Calculated properties

| Crystal | Space group | Case | Theory | Remark | Result | experiment |
|---|---|---|---|---|---|---|
| SrZnO2 | P4/mmm, #123 | - | DFT (PBEsol) | - | crystallographic density Dx 5.588 g/cm3; mean nearest-neighbour (NN) spacing 2.375 Å; cell parameter a 3.402 Å; unit-cell parameter c 4.750 Å; mean distance between the zinc site and the 6 closest atoms 2.395 Å | - |
| Ce2SnS5 | Pbam, #55 | (100) in-plane biaxial strain of +1% | CHGNet 0.3.0 (machine-learned potential) | doubtful: it relaxed to a cell whose proportions differ from the given one's by over 8% | strain energy 1.007 meV per atom; avg. in-plane stress (+ = tension) 0.719 GPa | - |
| Li3PS4 | I-42m, #121 | at 5 GPa | DFT (PBE) | without LO-TO splitting | highest phonon wavenumber at q = 0 (without LO–TO splitting) 544 1/cm | - |
| cubic SrF2 | - | - | DFT (PBE) | without LO-TO splitting | highest phonon wavenumber at q = 0 (without LO–TO splitting) 271 1/cm | highest zone-centre phonon 383 cm⁻¹ (fluorite, 300 K) |
| K4SbTaO6 | P3, #143 | -1.5% uniaxial deformation along [0001] | DFT (PBE) | - | atomic volume 17.6 Å³ per atom | - |
| CaAl2ZrO6 | P4/mmm | - | SCAN | - | me* 0.63 mₑ | - |
| H2CdGeO4 | Pm, #6 | (001) in-plane biaxial strain of +0.5% | DFT (PBEsol) | doubtful | minimum first-shell coordination distance d_min of Cd 2.213 Å | - |
| ordered Hf0.5Ti0.5N | P4/mmm, #123 | - | WC | - | near-Fermi-level density of states (DOS, window half-width ≈ 0.2 eV) 0.401 states/eV per atom; ⟨vF⟩ 7.465 10⁵ m/s | - |